Simulation summary

potassium red bronze (KMo3O9) | revPBE | magnetic moment 0.00 μB per atom
Ni2MnGa (Fm-3m) | revPBE+D3 | magnetic moment 1.01 μB per atom; vs experiment: saturation moment per atom = 1.05 μB